Computed values

Formula, Case, Theory, Remark, Gallium 2p3/2 core-electron binding energy shift (ΔCEBE) from the same level in the substrate [eV]
bare amorphous InGaZnO4, "surface Ga atom (bonded to 4 O, and to C of the adsorbate; 0.9 Å below the adsorbate-free surface's top heavy atom) beside intact adsorbed MgCp2, coverage 0.86 per nm²", PBEsol ΔSCF on r2SCAN+rVV10 geometries, "its lab check passed, but had no case like this; one small patch, and a learned potential made the glass; partly dissociated, with a bond stretched by over 18%; at best metastable, as a reacted form is lower", -0.14